formula  space group  system  theory  remark  result
AgI<sub>4</sub>Li<sub>2</sub>Na  I-42m, No. 121  uniaxial strain ε = -1.5% along [110]  optB88-vdW  -  E<sub>strain</sub> 0.011 meV/atom; axial stress under uniaxial loading (tensile positive) -0.124 GPa
ordered Al<sub>0.5</sub>In<sub>0.5</sub>P<sub>0.25</sub>As<sub>0.25</sub>Sb<sub>0.5</sub>  Cm, No. 8  uniaxial strain ε = -0.5% along [100]  PBEsol  -  softest optical mode frequency at q = 0 (negative if unstable) 33.95 cm-1
Cd<sub>7</sub>S<sub>5</sub>Se<sub>2</sub>  R3m, No. 160  -  Stillinger-Weber (force field)  without LO-TO splitting  highest-frequency Γ mode without LO–TO splitting 377 cm-1
As<sub>2</sub>SSe<sub>2</sub>  R-3m, No. 166  biaxial ε<sub>∥</sub> = -2.25%, (0001) plane  rev-vdW-DF2  -  lattice strain Δd/d<sub>0</sub> of the (0001) planes 2.299 %